{"formula": "Pca2_1 Hf₀.₅Zr₀.₅O₂:(La,Y) with 3.12% La and 3.12% Y on the cation sublattice and 1.56% charge-compensating V_O on the O sublattice", "case": "zero external stress, one Hf₁₅Zr₁₅LaYO₆₃ SQS supercell, one domain, index 1 for the long axis and 3 for the polar axis, pointing along P relative to fluorite", "xc": "r2SCAN+rVV10", "remark": "not checked against measurements", "elastic stiffness C44 [GPa]": 88, "elastic stiffness C55 [GPa]": 86, "elastic stiffness C66 [GPa]": 119}
{"formula": "Al-substituted polar orthorhombic Hf₀.₅Zr₀.₅O₂ with Al on 6.25% of cation sites and 1.56% of the O sites vacant to compensate it", "case": "(111) film, +1% biaxial strain, Hf₁₅Zr₁₅Al₂O₆₃ SQS cell, single domain, axis 1 = long axis, axis 3 ∥ P (fluorite reference)", "xc": "r2SCAN+rVV10", "remark": "not checked against measurements", "elastic stiffness C44 [GPa]": 72, "elastic stiffness C55 [GPa]": 54, "elastic stiffness C66 [GPa]": 95}
{"formula": "Pca2_1 Hf₀.₅Zr₀.₅O₂:(Gd,Ga) with 3.12% Gd and 3.12% Ga on the cation sublattice and 1.56% charge-compensating V_O on the O sublattice", "case": "zero external stress, one Hf₁₅Zr₁₅GdGaO₆₃ SQS supercell, one domain, index 1 for the long axis and 3 for the polar axis, pointing along P relative to fluorite", "xc": "HSE06", "remark": "not checked against measurements", "elastic stiffness C44 [GPa]": 82, "elastic stiffness C55 [GPa]": 71, "elastic stiffness C66 [GPa]": 112}
{"formula": "polar orthorhombic (Pca21) Hf0.5Zr0.5O2 with Ce on 6.25% of the cation sites", "case": "(111) film at -2% biaxial strain, one quasi-random Hf15Zr15Ce2O64 cell, single domain, axis 1 the long one and 3 along the polarization as counted from fluorite", "xc": "PBEsol", "remark": "not checked against measurements", "elastic stiffness C44 [GPa]": 85, "elastic stiffness C55 [GPa]": 89, "elastic stiffness C66 [GPa]": 126}
{"formula": "Y- and Ta-codoped o-HfO₂ (Pca2₁), Y at 6.25% and Ta at 6.25% of the cation sublattice", "case": "(001) film, -2% biaxial strain, Hf₂₈Y₂Ta₂O₆₄ SQS cell, single domain, axis 1 = long axis, axis 3 ∥ P (fluorite reference)", "xc": "LDA", "remark": "not checked against measurements", "elastic stiffness C44 [GPa]": 96, "elastic stiffness C55 [GPa]": 108, "elastic stiffness C66 [GPa]": 157}
{"formula": "Y- and Ta-codoped o-HfO₂ (Pca2₁), Y at 6.25% and Ta at 6.25% of the cation sublattice", "case": "zero external stress, one Hf₂₈Y₂Ta₂O₆₄ SQS supercell, one domain, index 1 for the long axis and 3 for the polar axis, pointing along P relative to fluorite", "xc": "r2SCAN+rVV10", "remark": "not checked against measurements", "elastic stiffness C44 [GPa]": 96, "elastic stiffness C55 [GPa]": 96, "elastic stiffness C66 [GPa]": 137}
{"formula": "La- and P-codoped o-Hf₀.₅Zr₀.₅O₂ (Pca2₁), La at 6.25% and P at 6.25% of the cation sublattice", "case": "zero external stress, one Hf₁₄Zr₁₄La₂P₂O₆₄ SQS supercell, one domain, index 1 for the long axis and 3 for the polar axis, pointing along P relative to fluorite", "xc": "HSE06", "remark": "not checked against measurements; the polar phase is strongly distorted; a more distorted form of the stress-free polar phase is lower", "elastic stiffness C44 [GPa]": 68, "elastic stiffness C55 [GPa]": 26, "elastic stiffness C66 [GPa]": 30}
{"formula": "Pca2_1 Hf₀.₅Zr₀.₅O₂:(Y,Sc) with 3.12% Y and 3.12% Sc on the cation sublattice and 1.56% charge-compensating V_O on the O sublattice", "case": "zero external stress, one Hf₁₅Zr₁₅YScO₆₃ SQS supercell, one domain, index 1 for the long axis and 3 for the polar axis, pointing along P relative to fluorite", "xc": "HSE06", "remark": "not checked against measurements", "elastic stiffness C44 [GPa]": 88, "elastic stiffness C55 [GPa]": 79, "elastic stiffness C66 [GPa]": 116}
{"formula": "Hf₀.₅Zr₀.₅O₂ in the polar orthorhombic Pca2_1 structure with Sc replacing 6.25% of the cations and O vacancies on 1.56% (compensating) and 3.12% (uncompensated) of the O sites", "case": "zero external stress, one Hf₁₅Zr₁₅Sc₂O₆₁ SQS supercell, one domain, index 1 for the long axis and 3 for the polar axis, pointing along P relative to fluorite", "xc": "r2SCAN+rVV10", "remark": "not checked against measurements", "elastic stiffness C44 [GPa]": 84, "elastic stiffness C55 [GPa]": 84, "elastic stiffness C66 [GPa]": 117}
{"formula": "Sr-substituted polar orthorhombic HfO₂ with Sr on 3.12% of cation sites and 1.56% of the O sites vacant to compensate it", "case": "(001) film, -3% biaxial strain, Hf₃₁SrO₆₃ SQS cell, single domain, axis 1 = long axis, axis 3 ∥ P (fluorite reference)", "xc": "LDA", "remark": "not checked against measurements", "elastic stiffness C44 [GPa]": 97, "elastic stiffness C55 [GPa]": 106, "elastic stiffness C66 [GPa]": 149}
{"formula": "ZrO₂ in the polar orthorhombic Pca2_1 phase", "case": "(001) film with εxx = εyy = -1% in the film plane, monodomain, index 1 for the long axis, index 3 for the polarization direction relative to fluorite", "xc": "PBEsol", "remark": "not checked against measurements", "elastic stiffness C44 [GPa]": 84, "elastic stiffness C55 [GPa]": 91, "elastic stiffness C66 [GPa]": 131}
{"formula": "Hf₀.₅Zr₀.₅O₂ in the polar orthorhombic Pca2_1 phase", "case": "(101) film, +1% biaxial strain, Hf₁₆Zr₁₆O₆₄ SQS cell, single domain, axis 1 = long axis, axis 3 ∥ P (fluorite reference)", "xc": "r2SCAN", "remark": "not checked against measurements", "elastic stiffness C44 [GPa]": 88, "elastic stiffness C55 [GPa]": 81, "elastic stiffness C66 [GPa]": 121}